Computed values

Ca$_{4}$SbSe$_{2}$Cl in I4/mmm, tetragonal was studied in SCAN+rVV10 (remark: doubtful), where its mean electron mass equals 0.41 electron masses.
p-chloranil (C$_{6}$Cl$_{4}$O$_{2}$) was studied in r2SCAN+rVV10 (remark: doubtful), where its mean electron mass equals 3.53 electron masses.